Simulation summary

1. clean monoclinic WO₃(001), ordered monolayer of the phosphonic acid C10H6F17O3P (R-PO(OH)2 → RPO3H* + H*, R = 1H,1H,2H,2H-perfluorodecyl, H* on a surface anion), 1.84 molecules per square nanometre, with 1 in the computational cell: rev-vdW-DF2 (remark: this kind of calculation missed its lab check; such changes were mostly too negative; protons moved, so the layer isn't quite the equation's product) work function shift relative to the uncoated surface, from the vacuum potential step in the absence of band bending -0.62 eV
2. SiH3 adsorbed on Si-terminated NiSi2(111) precovered with 3.3 (EtCp) per nm², 1.54 nm² cell: r²SCAN+rVV10//rev-vdW-DF2 (remark: the same calculation in rev-vdW-DF2 missed its lab check on clean surfaces; the layer has a lower arrangement that the search missed; the search may have missed a lower arrangement of the layer; the clean surface's cell may differ in width) shift in adsorption energy vs. the clean surface (positive if weaker) 0.44 eV
3. dissociative electron attachment to gas-phase SiF(OH)₃ producing SiF(OH)₂⁻ and OH: ωB97M-V//ωB97X-D3(BJ) (remark: not checked against measurements) 0 K thermochemical limit for the reaction 4.14 eV
4. cubic yttrium(III) oxide, F_O, ground-state structure at each charge state q: HSE (remark: not checked against measurements) trap level E_t − E_v (+1/−1) 5.10 eV, ∂(ε(+1/-1) − E_VBM)/∂P 16 meV/GPa, d[E_C − ε(+1/-1)]/dP 13 meV/GPa
5. purple gold [Fm3̄m, No. 225], fluorite structure, uniaxial tension along [100], all other stress components relaxed: r²SCAN (remark: past the first instability in r2SCAN) transverse strain along [010] at 17.5% tensile strain -5.9 %, transverse strain along [010] at 20% tensile strain -6.5 %, transverse strain along [010] at 22.5% tensile strain -7.0 %, transverse strain along [010] at 25% tensile strain -7.5 %, transverse strain along [010] at 27.5% tensile strain -8.0 %, transverse strain along [010] at 30% tensile strain -8.3 %
6. aqueous conversion of [Bi(NH3)3(H2O)3]³⁺ (octahedral, singlet) to [Bi(NH3)3(H2O)5]³⁺ (dodecahedral, singlet), water in the balanced reaction taken as liquid: ωB97M-V/SMD//B3LYP-D4 with 12 explicit outer waters and a learned potential's vibrations (remark: not checked against measurements; unsure by about 10 kJ/mol) Gibbs energy change under standard-state conditions at 25 °C 6.0 kJ mol⁻¹
7. carbon-bridged OSG (SiCOH) with bridging CH₂:O = 1:3 (model Si₃₂C₁₆O₄₈H₃₂), reaction Si-O + HBr → Si-Br + H-O of one molecule with one Si-O bond, site selected for a low-energy activated complex, Si–O distance 1.64 Å, first shell of 3 O and 1 C for the attacked Si and 2 Si for the leaving O, Si–O–Si = 135°: r²SCAN on r²SCAN+rVV10 geometries (remark: barely checked against measurements; the glass is a bond-switching model; probably about 0.2 eV too low, to judge by coupled cluster on molecules) energy of the activated complex relative to the free gas and the bare glass 1.24 eV, barrier to reaction from the molecule's energetically most favourable state beside the bond 1.07 eV
8. reaction Ta((CH3)3CN)(N(CH3)2)3(g) + 3 [Al(CH3)2Cl]2(g) → Al3Ta(s) + 3 Al(CH3)Cl2(g) + CH3C(CH2)CH3(g) + 3 CH3NCH2(g) + 3/2 C2H4(g) + HCN(g) + 2 H2(g) + 5 CH4(g): CCSD(T) with measured sublimation enthalpies and rev-vdW-DF2's formation energy of the solid heat of reaction at 298 K (ΔH) 8.30 eV
9. Si-terminated fluorite NiSi2(111) / 7 atomic planes of Ti-terminated rock-salt TiN(111) / Si-terminated fluorite NiSi2(111) junction, bottom-to-top order, 7:12:7 commensurate interface supercell (surface cells per layer), max. strain 1.9%, layer-to-layer twist of close-packed rows 11°, then 11°, top electrode twinned with respect to the bottom one: GGA-PBEsol (remark: the same calculation in r2SCAN missed its lab check; an idealized interface) work of adhesion between the TiN and the upper NiSi₂ 3.52 J/m²
10. a-Si₃N₄ (4.3 NH₂/nm², 4.3 NH/nm²) vs. a-SiO₂ (4.1 OH/nm²), initial uptake of HfCl4 after the inhibitor acetic acid (100 Pa; a full layer wherever it stays), under 10 Pa of precursor: transition-state theory on optB88-vdW//r²SCAN+rVV10 (no better than guessing on published processes) (remark: r2SCAN+rVV10 missed its lab check on sticking probabilities; first steps on ideal surfaces, not a film's selectivity; one patch of a glass that a learned potential made; the limits are for a further step that takes 1 s or no time; the slab has a lower form; this approach missed its lab check on selectivity; uptake on Si3N4 may be too high; uptake on SiO2 may be too low) lower limit of log10 of the uptake rate on Si₃N₄ over that on SiO₂ at 150 °C 0.0, upper limit of the common logarithm of the ratio of the uptake rate on Si₃N₄ to that on SiO₂ at 150 °C 2.3
11. pseudomorphic W on Zn(0001): r²SCAN+rVV10 ε_2 (ε_1 ≥ ε_2, tensile positive), principal misfit strain vs its own bcc (110) -17.9 %, higher principal in-plane strain of the film from lattice mismatch, relative to its own bcc (110) (tensile > 0) 0.5 %, pseudomorphic biaxial strain against an fcc (111) layer at unchanged atomic volume (positive if stretched) -7.9 %
12. amorphous In-Ga oxide (In:Ga = 1:5), Ga atom (bonded to 4 O; 3.80 Å from the defect) at an O vacancy holding one H (charge +1; as H on metal; the missing O was bonded to 3 Ga; nearest metals Ga at 1.9 Å, Ga at 2.1 Å, Ga at 2.3 Å, In at 3.0 Å and Ga at 3.4 Å): r²SCAN (remark: not checked against measurements; a learned potential made the glass; without the cell's charged background, about 0.2 eV higher per unit of positive charge; with the core hole its sign may differ) initial-state chemical shift of the Ga 1s binding energy from its mean in the defect-free film 0.18 eV, initial-state contribution to the Ga 1s binding energy shift, referenced to the same atom with no defect present 0.28 eV
13. gas-phase reaction ZnMe(OSiMe3) → ZnMe + OSiMe3: a collision-limit estimate on r²SCAN-D4//PBE0-D3(BJ) (remark: not checked against measurements) log10 of the upper-bound first-order rate constant (s⁻¹) in the high-pressure limit at 200 °C -29.6, log10 of the upper-bound first-order rate constant (s⁻¹) in the high-pressure limit at 300 °C -21.3, log10 of the upper-bound first-order rate constant (s⁻¹) in the high-pressure limit at 400 °C -15.5
14. Mo(110) (clean surface), surface Mo atom (bonded to H and 10 Mo, and to 2 C and Mo of the adsorbate; 0.1 Å above the adsorbate-free surface's top heavy atom) beside reacted Mo(C6H6)2 (split into C12H11Mo (on Mo) and H (on Mo)), adsorption density 0.89 nm⁻²: r²SCAN on r²SCAN+rVV10 geometries (remark: other products may be lower) ground-state partial charge on Mo from Bader analysis 0.28 e, final-state Bader charge of Mo, including the core-hole charge -0.17 e
15. NH₃-promoted aqueous Si–F hydrolysis in Si(SiH₃)₃–F (a model cluster for Si after halogen etching), 3 additional explicit H₂O, etchant at 1 mol L⁻¹, associative reaction path: LC-ωPBE-D3(BJ)/SMD//B3LYP-D4 (remark: this method missed its lab check) activation free energy at 25 °C (largest rise from the reactants or any earlier minimum) 33.8 kJ mol⁻¹, log10 of the per-bond transition state theory rate in s⁻¹ at 25 °C in 1 M etchant 6.9
16. gas-phase dissociative electron attachment e⁻ + Si(iPr)F3 → SiF3 + iPr⁻: CCSD(T)//ωB97X-D3(BJ) (remark: not checked against measurements) 0 K thermochemical limit for the reaction 4.27 eV
17. single interstitial Ag atom in a-Ta₅₀N₃₂O₁₈, largest-void insertion with ionic relaxation, mean of the per-site values: PBEsol on r²SCAN geometries (remark: the same calculation in r2SCAN missed its lab check; a learned potential made the glass; other atoms move most in some hops; the glass settled further at some sites; single hops understate the barrier to diffusion) lowest barrier for a single hop 0.91 eV, transition-state solution energy for the easiest hop, relative to bulk silver 2.82 eV
18. near-interfacial V_O defect with one N atom added, a-SiO₂ on a-InGaZnO₄, a-SiO₂ side of interface 1, d = 0.3 Å: HSE (remark: one site in one model; a metastable level; includes a wider rearrangement of the stack; this method missed its lab check) E_t − E_v (+3/+2), a-InGaZnO₄ 2.01 eV, E_t − E_v (+2/+1), a-InGaZnO₄ 1.33 eV, E_t − E_v (+1/0), a-InGaZnO₄ 2.10 eV, E_t − E_v (0/-1), a-InGaZnO₄ 2.09 eV
19. Si(100)-p(2×2) (clean, buckled dimers), C atom (in C9H17HfN2; bonded to H, 2 C and Hf; one of 5 alike) of the adsorbed product of the step HfCp(NMe2)3 → Hf(C5H5)(NMe2)2* + NMe2*, adsorption density 0.85 nm⁻²: PBEsol ΔSCF on r²SCAN+rVV10 geometries (remark: its lab check passed, but had no case like this; the product may have lower forms) C 1s core ionization energy (relative to the vacuum level of the surface with no adsorbate, calibrated using one experimental peak) 290.06 eV
20. the aqueous cleavage of the Ge-Si bond of GeF3-SiH3 (a cluster model of SiGe) by F⁻, 3 further explicit waters, etchant at 1 mol/L, associative path: ωB97M-V/C-PCM//B3LYP-D4 (remark: this method missed its lab check; ωB97M-V's barriers for Ge and SiGe are far above those from measured etch rates) activation free energy at 25 °C (largest rise from the reactants or any earlier minimum) 156.8 kJ mol⁻¹, log10 of the per-bond transition state theory rate in s⁻¹ at 25 °C in 1 M etchant -14.7
21. SiN(C(CH3)(NCH3))(CH3) adsorbed on Ru/Si-terminated CsCl-type RuSi(110): rev-vdW-DF2 net QTAIM charge on the adsorbate 0.14 e, adsorption-induced work function shift Δφ for a surface area of 0.97 nm² per adsorbate -1.93 eV, ω_max of the adsorbate (harmonic) 3092 cm-1
22. gaseous WCl5(OiPr), name: pentachloro(isopropoxo)tungsten: ωB97M-V//ωB97X-D3(BJ) (remark: not checked against measurements; the ion is at best metastable) adiabatic ionisation potential (AIP) 9.56 eV
23. Pca21-phase HfO₂ doped with 6.25% La and 3.12% Ce (cation-site basis) and containing 1.56% compensating O vacancies (O-site basis), no applied stress, random alloy modelled by one Hf₂₉La₂CeO₆₃ SQS, single-domain, axis convention: 1 the longest axis, 3 parallel to P on the fluorite-referenced branch: GGA-PBEsol (remark: not checked against measurements) piezoelectric charge coefficient (d33) -2.6 pm/V, piezoelectric charge coefficient (d31) -2.1 pm/V, piezoelectric charge coefficient (d32) -2.0 pm/V, piezoelectric charge coefficient (d15) -2.7 pm/V, piezoelectric charge coefficient (d24) 7.9 pm/V, effective piezoelectric coefficient d33,f of a clamped film along c -3.92 pm/V
24. 5-layer WSe₂ slab with the stacking sequence AbA-BaB-AbA-BaB-AbA, stacking listed bottom to top, anions in uppercase: rev-vdW-DF2 with spin-orbit coupling (remark: not checked against measurements) mean electrostatic potential at the atomic positions in layer 2 referenced to that in layer 1 (bottom layer counted first) 9.3 mV, mean electrostatic potential at the atomic positions in layer 3 referenced to that in layer 2 (bottom layer counted first) 0.1 mV, mean electrostatic potential at the atomic positions in layer 4 referenced to that in layer 3 (bottom layer counted first) -0.1 mV, mean electrostatic potential at the atomic positions in layer 5 referenced to that in layer 4 (bottom layer counted first) -9.3 mV
25. Ge–N bond scission in Ge(OH)₃-NHGe(OH)₃ (oxidized Ge nitride surface cluster) by aqueous HF in the presence of H₃O⁺, reactants plus 3 explicit H2O, preformed etchant complex conc. 1 M, associative mechanism: LC-ωPBE-D3(BJ)/SMD//B3LYP-D4 (remark: this method missed its lab check) G(reactant complex) − G(separated reactants) at 25 °C 13.8 kJ mol⁻¹, relative Gibbs energy of TS1 (Ge-F formation, 25 °C, separated reactants taken as zero) 20.3 kJ mol⁻¹, G_rel of the intermediate (adduct, 25 °C, separated reactants as reference) -26.5 kJ mol⁻¹, G_rel(TS2) at 25 °C (Ge–N bond rupture, isolated reactants = 0) 10.5 kJ mol⁻¹, G_rel of the product complex (25 °C, reference: infinitely separated reactants) -37.2 kJ mol⁻¹
26. ScAl [Pm-3m], interstitial Cl, most stable site, Cl next to 2 Al and 4 Sc, Cl taken from Cl2 gas: RPBE on rescaled r²SCAN geometries (remark: not checked against measurements) energy of solution ΔE_sol (ZPE not included) 1.26 eV, solution energy including r2SCAN zero-point energy 1.30 eV
27. gas-phase reaction Zn(vinyl)Cl → ZnHCl + C2H2: transition-state theory on CCSD(T)//PBE0-D3(BJ) (remark: not checked against measurements) lg(k∞/s⁻¹) at T = 200 °C -15.3, lg(k∞/s⁻¹) at T = 300 °C -10.2, lg(k∞/s⁻¹) at T = 400 °C -6.6
28. carbon [P6₃/mmc, No. 194], (101̄0) cleavage, graphite-like structure, atoms of one plane shared between the two cleavage faces: r²SCAN+rVV10 (remark: r2SCAN probably overstates the clean faces' magnetism; this cut was chosen for its relaxed work, and a flat one may break fewer bonds) unrelaxed separation energy at an opening displacement of 0.15 Å 0.675 J/m², unrelaxed separation energy at an opening displacement of 0.3 Å 2.110 J/m², unrelaxed separation energy at an opening displacement of 0.45 Å 3.777 J/m², unrelaxed separation energy at an opening displacement of 0.6 Å 5.426 J/m², unrelaxed separation energy at an opening displacement of 0.8 Å 7.397 J/m², unrelaxed separation energy at an opening displacement of 1.05 Å 9.327 J/m²
29. gaseous Rh(iPr-amd), name: (N,N'-diisopropylacetamidinato)rhodium: binary-encounter-Bethe (BEB) theory on Hartree-Fock orbitals with an ωB97M-V threshold (remark: not checked against measurements; Hartree-Fock's electronic state may differ from DFT's; a ground state's spin is unsure; spin-contaminated) electron-impact total ionization cross section (TICS) at 50 eV 29.2 Å², electron-impact total ionization cross section (TICS) at 70 eV 31.1 Å², electron-impact total ionization cross section (TICS) at 100 eV 30.5 Å², electron-impact total ionization cross section (TICS) at 200 eV 24.5 Å², electron-impact total ionization cross section (TICS) at 500 eV 14.6 Å², electron-impact total ionization cross section (TICS) at 1000 eV 8.86 Å²
30. bare (0001)-oriented α-Al₂O₃ substrate, ordered monolayer of the sulfonic acid C10H5F17O3S (R-SO3H → RSO3* + H*, R = 1H,1H,2H,2H-perfluorodecyl, H* on a surface anion), 2.56 molecules per square nanometre, with 1 in the computational cell: rev-vdW-DF2 (remark: not checked against measurements) monolayer formation energy per molecule from the uncoated substrate and the vapor (negative values favorable) -3.39 eV, reaction energy per unit area relative to the uncoated surface and gas-phase molecules (negative = favorable) -8.7 eV/nm²
31. gas-phase dissociation Mo(C4H6)(CO)⁺ → Mo(CO) + 1,3-C4H6⁺, ligand: butadiene: ωB97M-V//ωB97X-D3(BJ) (remark: not checked against measurements; unsure, as CCSD(T) disagrees; a ground state's spin is unsure) reaction energy for dissociation at 0 K 5.05 eV
32. the reaction NH3* + O* → NH2* + OH* on Ir(111) precovered with 7.8 O per nm², 1.03 nm² cell: RPBE//rev-vdW-DF2 (remark: not checked against measurements) energy of reaction with all species adsorbed separately 0.68 eV